Computed values

## bare W(100), one impact of a neutral 25 eV He atom, incident along the normal, on a line that passes 1.87 Å from W at the top and 0.60 Å from W 1.5 Å below the top, slab at 0 K, at the moment of the greatest force on the projectile
DFT-r2SCAN results
remark: not checked against measurements; one trajectory, not a mean
P.E. w.r.t. the resting slab and a non-interacting projectile: 17.55 eV

## monoclinic InGaZnO$_{4}$ in P2/m, monoclinic, gallium–magnesium defect pair (Ga$_{Zn}$–Mg$_{Zn}$), Ga and Zn ordered in rows, charge +1
DFT-r2SCAN results
q$_{Bader}$(O) for one atom 1.0 Å from the defect center: -1.38 e
q$_{Bader}$(Ga) for one atom 1.7 Å from the defect center: 1.93 e
avg. Bader charge (2 O sites, 2.5 Å from defect center): -1.31 e
avg. Bader charge (2 O sites, 2.6 Å from defect center): -1.35 e
q$_{Bader}$(O) for one atom 2.7 Å from the defect center: -1.34 e
q$_{Bader}$(O) for one atom 2.8 Å from the defect center: -1.30 e

## amorphous In-Zn-O with In:Zn = 1:1, O atom (neighbours Zn at 1.97 Å (which has 3 O), In at 2.12 Å (5 O), In at 2.23 Å (5 O), In at 2.27 Å (6 O); 2.7 Å from the defect) at an O vacancy (charge +2; the missing O was bonded to 2 In and 2 Zn; nearest metals Zn at 2.3 Å, In at 2.5 Å, In at 2.7 Å, Zn at 3.1 Å and Zn at 3.2 Å), 1 eV broadening, energy scale calibrated to ZnO's measured peak
r²SCAN with a full core hole results
remark: such values missed their lab check; a learned potential made the glass
O K-edge absorption threshold (taken at a cross-section of 0.25 Mb): 531.55 eV
centre of gravity of the oxygen K-edge X-ray absorption spectrum over 528–548 eV: 538.24 eV
X-ray absorption peak energy E$_{p}$ (O K edge, 1st of 2 peaks): 533.3 eV
O K-edge absorption peak energy (2nd of 2 peaks): 538.4 eV

## amorphous InGaZnO_x (In/Ga/Zn molar ratio 2/2/1), O atom (bonded to 1 In and 2 Ga at 1.83 to 2.26 Å), defect-free, quenched sample 2
r²SCAN with semicore states results
remark: such values missed their lab check; a learned potential made the glass
¹⁷O quadrupolar coupling constant C_Q: 5.89 MHz

## Al,Si-codoped polar orthorhombic (Pca2_1) Hf$_{0.5}$Zr$_{0.5}$O$_{2}$ with Al on 12.5% and Si on 6.25% of the cation sites and compensating vacancies on 3.12% of the O sites, stress-free, one quasi-random Hf13Zr13Al4Si2O62 cell
DFT-r2SCAN results
remark: not checked against measurements; the polar phase is strongly distorted; uncertain, as one strain is very soft
VRH bulk modulus: 158 GPa
shear modulus (Voigt–Reuss–Hill average): 53 GPa

## solid Pt(C8H5F3NO)2 (C8H5F3NO has SMILES [O-]C(=Cc1ccccn1)C(F)(F)F), molecular crystal, space group P-1, 2 formula units per primitive cell
rev-vdW-DF2 results
remark: this method missed its lab check on differences between like compounds; this functional's sublimation energies depend on the pseudopotentials
static sublimation energy without vibrational contributions: 146.2 kJ/mol
approximate solid-to-gas enthalpy change at 298 K (static energy change − 2RT): 141.2 kJ/mol
rigid-molecule static sublimation energy (in-crystal molecular geometry): 148.9 kJ/mol
molecular relaxation energy (gas-phase minimum minus isolated molecule at its crystal geometry): -2.7 kJ/mol

## amorphous indium gallium zinc oxide (In:Ga:Zn = 2:3:1 in atomic ratio) with interstitial hydrogen, 174-atom sample no. 3
HSE06 (relaxed in HSE06) + transition-state theory with r²SCAN prefactors results
remark: a learned potential made the glass; the activation energy is too high, to judge by measurements
log₁₀ D$_{q}$ (cm² s⁻¹), q = +1, at 100 °C: -16.9
log₁₀ D$_{q}$ (cm² s⁻¹), q = +1, at 200 °C: -13.8
log₁₀ D$_{q}$ (cm² s⁻¹), q = +1, at 300 °C: -11.7
log₁₀ D$_{q}$ (cm² s⁻¹), q = +1, at 400 °C: -10.2

## acac-release step BHOC(CH$_{3}$)(CHC(CH$_{3}$)(O))* ⟶ acac* + BH* at the Mo(321) surface, acac: acetylacetonate
harmonic transition-state theory on optB88-vdW//rev-vdW-DF2 results
remark: the same calculation in rev-vdW-DF2 missed its lab check on barriers
log10(k$_{f}$/s⁻¹) at 200 °C: 8.9
log10(k$_{f}$/s⁻¹) at 300 °C: 9.6
log10(k$_{f}$/s⁻¹) at 400 °C: 10.1
log10 of the reverse rate constant in s⁻¹ at 300 °C, per site at unit coverages: 6.3

## orthorhombic GeAsSe in Pnna, orthorhombic, silicon interstitial defect
r²SCAN+rVV10 with HSE06 band edges results
remark: a charge may not be stable; a lower state may be missing; an unsure finite-size correction
(4+/2+) thermodynamic transition level above the valence band edge: 0.04 eV
(4+/2+) thermodynamic transition level below the conduction band edge: 2.23 eV

## amorphous Si3N4 with 4.3 NH2 and 4.3 NH per nm², reaction N-H* + Ru(EtCp)(dmpd) → N-Ru(dmpd)* + EtCpH (Ru(EtCp)(dmpd) = (2,4-dimethylpentadienyl)(ethylcyclopentadienyl)ruthenium), 1.16 nm² cell
HSE06-D3(BJ)//r²SCAN+rVV10 results
remark: not checked against measurements; its edge-sharing tetrahedra may be unusually reactive; one patch of a glass that a learned potential made; the slab has a lower form
reaction energy from the separated reactants to the adsorbed products: 0.72 eV
reaction energy between isolated reactants and isolated products: 1.48 eV
reaction energy for desorption of the gaseous product: 0.76 eV

## Si(001)-(2×1) surface terminated with hydrogen except at the reaction site, band of the antisymmetric Ge-H stretch of GeH3 bonded to Ge (4 modes per cell) at the reacting site after the step Ge2H6(g) → GeH3* + GeH3* (at the two atoms of one dimer (bare Ge and bare Ge)), 2.4 nm² cell
DFT-PBEsol results
remark: the product may have lower forms
intensity-weighted band center in the harmonic approximation: 2087 cm^-1

## production of SH⁻ plus Bi(SH)$_{2}$ by dissociative attachment of a free electron to vapor-phase Bi(SH)$_{3}$
ωB97M-V//ωB97X-D3(BJ) results
remark: not checked against measurements
thermochemical threshold E$_{th}$(0 K): 0.01 eV